{"formula": "Ag4Sr3Ba", "sg": "Pm, #6", "xc": "DFT (r2SCAN)", "remark": "metallic, and in good metals electrons carry most of the heat", "bulk-to-shear modulus ratio": 2.05, "longitudinal acoustic velocity [km s⁻¹]": 2.99, "shear wave velocity [km s⁻¹]": 1.63, "Debye velocity [km s⁻¹]": 1.82, "Debye characteristic temperature [K]": 169, "minimum lattice thermal conductivity [W m-1 K-1]": 0.34}
{"formula": "In2La2Ca2N", "sg": "I41/amd, #141", "xc": "DFT (r2SCAN)", "remark": "metallic, and in good metals electrons carry most of the heat", "bulk-to-shear modulus ratio": 1.54, "longitudinal acoustic velocity [km s⁻¹]": 4.31, "shear wave velocity [km s⁻¹]": 2.54, "Debye velocity [km s⁻¹]": 2.82, "Debye characteristic temperature [K]": 282, "minimum lattice thermal conductivity [W m-1 K-1]": 0.59}